Computed values

Compound, Space group, Case, Method, Remark, Result
MgIn2TiO6, "R3, No. 146", at 300 K, r2SCAN meta-GGA, -, lattice thermal conductivity (κ_l) along [100] 8.5 W/mK; lattice thermal conductivity along the b axis 8.5 W/mK; lattice thermal conductivity along the c axis 7.9 W/mK
CsCdAuS2, "Cmme, No. 67", n-type carriers, HSE06 + SOC, -, S at carrier concentration 1e+18 cm⁻³ and T = 300 K -451 μV K⁻¹; S at carrier concentration 1e+19 cm⁻³ and T = 300 K -261 μV K⁻¹; S at carrier concentration 1e+20 cm⁻³ and T = 300 K -101 μV K⁻¹; S at carrier concentration 1e+21 cm⁻³ and T = 300 K -27 μV K⁻¹
LuCuO2, "P63/mmc, No. 194", n-type carriers, HSE06 + SOC, -, S at carrier concentration 1e+18 cm⁻³ and T = 900 K -698 μV K⁻¹; S at carrier concentration 1e+19 cm⁻³ and T = 900 K -501 μV K⁻¹; S at carrier concentration 1e+20 cm⁻³ and T = 900 K -311 μV K⁻¹; S at carrier concentration 1e+21 cm⁻³ and T = 900 K -150 μV K⁻¹
Sr2PdTiO6, I4/m, -, r2SCAN + SOC, "The undoped crystal's own electrons and holes change the coefficient by 10 μV/K or more up to 10¹⁸ per cm³ at 600 K and up to 10¹⁹ at 900 K, and the second set's often at heavier doping and lower temperature too. Those values, of which some even have their sign reversed, hang on the gap, and on giving electrons and holes the same relaxation time. r2SCAN usually makes a gap too narrow. HSE06 gives these bands a gap of 2.27 eV", S_undoped(600 K) with DOS scattering -868 μV K⁻¹; S_undoped(900 K) with DOS scattering -596 μV K⁻¹
BiSiTe3, "R-3, No. 148", -, r2SCAN+rVV10, -, mean force-constant self-term for Bi 76 N/m; mean force-constant self-term for Si 199 N/m; mean force-constant self-term for Te 89 N/m
Rb3In(IO3)6, P-1, -, r2SCAN meta-GGA, -, E_f -0.83 eV/atom
CdBeSe2, "I-42d, No. 122", -, r2SCAN meta-GGA, -, vibrational frequency with the highest IR intensity 470 cm^-1; highest infrared intensity among the vibrational modes 639 km/mol; IR intensity summed over all modes 1455 km/mol; highest polar longitudinal optical phonon frequency 503 cm^-1
Sr2Cu2Zn, Immm, -, r2SCAN meta-GGA, -, energy below which phonons contribute half of the electrical resistivity at 77 K 8.4 meV
Pt2Se3S, "P-3m1, No. 164", at 600 K, r2SCAN+rVV10, -, third- to second-order force ratio F_3/F_2 in percent at classical thermal displacements 20; 4ph percentage of the scattering rate of heat-carrying modes 9; coherences' conductivity κ_C as a percentage of total lattice thermal conductivity 2
GaAl2CrS6, "C2/c, No. 15", at 600 K, r2SCAN meta-GGA, -, frequency at 50% cumulative lattice thermal conductivity for 100 nm grains 58 cm^-1; frequency at 90% cumulative lattice thermal conductivity for 100 nm grains 186 cm^-1
Rb2KH3, "Immm, No. 71", -, r2SCAN+rVV10, -, mean force-constant self-term for Rb 27 N/m; mean force-constant self-term for K 25 N/m; mean force-constant self-term for H 21 N/m
Na6WP4, P63mc, -, r2SCAN meta-GGA, -, maximum longitudinal piezoelectric modulus e 0.42 C/m2; maximum d_33 over all directions 11.9 pC/N; maximum piezoelectric strain constant in shear 12.7 pC/N; magnitude of d_h 3.4 pC/N; largest longitudinal open-circuit electric field per unit uniaxial stress 119 mV m/N; square of the maximum thickness-mode electromechanical coupling factor 3.7 %
PdAuTeO6, "C2/c, No. 15", -, r2SCAN meta-GGA, without LO-TO splitting, ω_max(Γ) 667 cm^-1
Na2ZnGe2S6, "Cc, No. 9", holes in the valence band, HSE06 + SOC, -, max. power factor/τ (T = 300 K) 4.2 ×10¹⁰ W/(m K² s); max. power factor/τ (T = 600 K) 8.2 ×10¹⁰ W/(m K² s); max. power factor/τ (T = 900 K) 9.7 ×10¹⁰ W/(m K² s)
CaZn2WN4, "Pmn21, No. 31", -, r2SCAN meta-GGA, -, atomization energy per atom with SOC 4.68 eV/atom
Ca3Bi2, "P-3m1, No. 164", -, r2SCAN+rVV10, -, Ca RMS displacement per axis at 0 K 0.058 Å; Bi RMS displacement per axis at 0 K 0.039 Å
SrPtSb, "P-6m2, No. 187", -, r2SCAN+rVV10, -, (s11 + s12) at T = 0 K 5.09 1/TPa; S13 at 0 K -3.17 1/TPa; S33 at 0 K 19.5 1/TPa
BaCaGa4O8, "Imm2, No. 44", -, r2SCAN meta-GGA, -, Kurtz–Perry effective second-harmonic generation coefficient d_KP 0.88 pm/V; maximum SHG coefficient d for parallel pump and harmonic polarizations 1.60 pm/V; Miller's delta 0.071 pm/V
matlockite-type SrClF, P4/nmm, -, r2SCAN meta-GGA, without LO-TO splitting, ω_max(Γ) 314 cm^-1
AgCuIn2S4, "I-42m, No. 121", holes in the valence band, HSE06 + SOC, -, max. power factor/τ (T = 300 K) 14 ×10¹⁰ W/(m K² s); max. power factor/τ (T = 600 K) 42 ×10¹⁰ W/(m K² s); max. power factor/τ (T = 900 K) 67 ×10¹⁰ W/(m K² s)
Co2O(PO4), I41/amd, -, r2SCAN+U, -, average phonon frequency of the Co atoms 227 cm^-1; average phonon frequency of the P atoms 635 cm^-1; average phonon frequency of the O atoms 475 cm^-1
Ba3As2P, "P-62m, No. 189", -, HSE06 + SOC, -, intrinsic carrier concentration n_i at T = 600 K 7.6e+15 cm⁻³; intrinsic carrier concentration n_i at T = 900 K 3.8e+17 cm⁻³
Sr3Cr(BO3)3, "R-3, No. 148", at 600 K, r2SCAN+U, -, ω at 50% κ_ph accumulation 61 cm^-1; ω at 90% κ_ph accumulation 169 cm^-1
ferroelectric CsH2PO4, -, -, r2SCAN meta-GGA, -, highest polar longitudinal optical phonon frequency 3044 cm^-1